Computed values

1. HgZnSeTe (R3m), -1.2% biaxial strain in the (0001) plane: PET-OMAD-S+D3(BJ) (machine-learned potential) (remark: without LO-TO splitting) highest-frequency Γ mode without LO–TO splitting 222 cm^-1
2. AgBiTa2O7 (P4/mmm): MACE-MPA-0+D3(BJ) (machine-learned potential) (remark: without LO-TO splitting) highest-frequency Γ mode without LO–TO splitting 889 cm^-1
3. Rb2LiBiCl6 (P4/mmm): PET-OMat-S (machine-learned potential) (remark: without LO-TO splitting) highest-frequency Γ mode without LO–TO splitting 245 cm^-1
4. hexagonal MoSeTe (P6̄m2): DFT (LDA) (remark: without LO-TO splitting) highest-frequency Γ mode without LO–TO splitting 343 cm^-1